First-principles data

The neutral Pd_Hf defect in tetragonal Hf₂Pd₉Sn (P4/mmm) (supercell size: 24 atoms) was studied in r2SCAN+SOC, where its N(E) within ~0.4 eV of EF equals 0.493 states/eV per atom.
Within r2SCAN+rVV10, Ge substituting for Cr in CrIr3 (Pm-3m) (1 in 8) is found to have a N(E) within ~0.4 eV of EF of 0.682 states/eV per atom, a spin polarization near EF of 31.60 % and a largest atomic spin magnetic moment of 2.495 Bohr magnetons.
Zr substituting for Ta (site 2 of 4) in Ta4Nb4AsP7 (Cm) (1 in 8) was studied in r2SCAN+SOC, where its N(E) within ~0.4 eV of EF equals 0.305 states/eV per atom.
monoclinic Ta₂PdSe₆ (C2/m) was studied in r2SCAN-L, where its N(E) within ~0.4 eV of EF equals 0.164 states/eV per atom.
Within SOGGA, Sb substituting for Sn in AgCu4Sn (F-43m) (1 in 4) is found to have a N(E) within ~0.4 eV of EF of 0.340 states/eV per atom.
The Co_Pt defect in tetragonal MgLaPtGe₂ (I4̄m2) (substitution level 1/5) was studied in PBEsol, where its N(E) within ~0.4 eV of EF equals 0.336 states/eV per atom.
Within r2SCAN, rhombohedral Pd₆TeS₅ (R32) is found to have a N(E) within ~0.4 eV of EF of 0.561 states/eV per atom.
Within HSE06, the As_Nb defect in A15 Nb₃Au (substitution level 1/24) is found to have a N(E) within ~0.4 eV of EF of 0.797 states/eV per atom.